Simulation summary

We ran a thermal average over PBEsol's bands (fitted to HSE06's, with spin-orbit coupling) on β-beryllium monoxide and found that its holes' conductivity mass on HSE06's bands is 1.578 mₑ.